Task: estimate the r2SCAN result for AlIn5P6 in Cm (+3% uniaxial strain along [001], other dimensions held).
Answer: CBM effective mass 0.09 mₑ

Task: estimate the r2SCAN result for TlGaSeTe in Fmmm.
Answer: CBM effective mass 0.63 mₑ

Task: estimate the PBEsol result for α-Ga4GeO8 in C2/m (+4.5% shear strain between [010] and [001]).
Answer: CBM effective mass 0.26 mₑ

Q: What does PBEsol give for Al2Ga3InN6 in P3m1?
A: The CBM effective mass is 0.20 mₑ.

Q: What does LDA give for O6PbSr2Zr in P4mm?
A: The CBM effective mass is 0.23 mₑ.

Task: estimate the LDA result for Hf2S8TiZr in P-42m (remark: doubtful).
Answer: CBM effective mass 0.22 mₑ

Q: What does PBEsol give for Br3Cs2I3Pb2 in Cmmm (-0.75% biaxial strain in the (010) plane)?
A: The CBM effective mass is 0.16 mₑ.

Task: estimate the PBE+D3(BJ) result for BiSc3SeTe5 in Cm.
Answer: CBM effective mass 0.31 mₑ

Task: estimate the PBEsol result for octalithium stannate in R-3.
Answer: CBM effective mass 0.57 mₑ

Q: What does PBEsol give for Ta3SbO10 in Pm (-0.8% uniaxial strain along [100]) (remark: doubtful)?
A: The CBM effective mass is 1.22 mₑ.

Task: estimate the PBEsol result for moissanite-6H (carborundum) (+1.2% biaxial strain in the (11-20) plane).
Answer: CBM effective mass 0.49 mₑ
In the lab, unstrained SiC (6H, P63mc) shows an electron mass of 0.61 m_e.

Task: estimate the LAK result for Fe2P-type barium dichloride (-1% uniaxial strain along [11-20]).
Answer: CBM effective mass 0.58 mₑ

Task: estimate the LDA result for Ga2Ge2O5 in P-3m1.
Answer: CBM effective mass 0.97 mₑ

Q: What does r2SCAN give for N2ScY in P4/mmm (remark: doubtful)?
A: The CBM effective mass is 0.23 mₑ.

Q: What does PBEsol give for ScCu2GaO4 in P-31m?
A: The CBM effective mass is 0.61 mₑ.

Q: What does r2SCAN give for Hf2NbO8Ti in I-42m?
A: The CBM effective mass is 2.35 mₑ.

Q: What does r2SCAN give for a 2D sheet of dibismuth tritelluride?
A: The CBM effective mass is 0.12 mₑ.

Task: estimate the GLLB-SC result for Al2N4ZnZr in Pm (at 9 GPa).
Answer: CBM effective mass 0.39 mₑ

Task: estimate the PW91 result for gallium orthovanadate in Cmmm.
Answer: CBM effective mass 0.69 mₑ

Task: estimate the PBEsol result for Mg3STe2 in P3m1.
Answer: CBM effective mass 0.22 mₑ

Task: estimate the LDA result for zinc monoxide (-2% uniaxial strain along [1-100]).
Answer: CBM effective mass 0.15 mₑ
Experimentally, unstrained ZnO (hexagonal, P63mc) has an electron mass of 0.27 m_e (300 K).

Task: estimate the PBE result for KLaZr2O6 in Amm2 (remark: doubtful).
Answer: CBM effective mass 0.71 mₑ

Q: What does LDA give for MnCl2 in C2/m (-2% biaxial strain in the (001) plane)?
A: The CBM effective mass is 1.71 mₑ.

Task: estimate the SCAN result for Al3As3GaP in Cm (+0.8% uniaxial strain along [010]) (remark: doubtful).
Answer: CBM effective mass 0.30 mₑ

Task: estimate the PBEsol result for HfO4Zr in I41/a.
Answer: CBM effective mass 0.80 mₑ

Q: What does PBEsol give for Pt4P7Sb in R3?
A: The CBM effective mass is 0.21 mₑ.

Q: What does PBEsol give for AlGa2InO6 in R3 (-1.5% biaxial strain in the (0001) plane)?
A: The CBM effective mass is 0.25 mₑ.

Q: What does PBE give for Ge2S5Sb2 in P-3m1?
A: The CBM effective mass is 0.22 mₑ.

Task: estimate the rev-vdW-DF2 result for W3MoSe8 in P-6m2 (+1% uniaxial strain along [11-20]) (remark: doubtful).
Answer: CBM effective mass 0.56 mₑ

Q: What does GFN1-xTB (tight binding) give for MoS2Se2W in P3m1 (-1% biaxial strain in the (0001) plane)?
A: The CBM effective mass is 0.83 mₑ.

Task: estimate the PBE result for barium calcium tungsten oxide in I4/m (+2.4% biaxial strain in the (110) plane, other dimensions held) (remark: doubtful).
Answer: CBM effective mass 0.89 mₑ

Task: estimate the PBEsol result for Ge3Si3N8 in Pm.
Answer: CBM effective mass 0.38 mₑ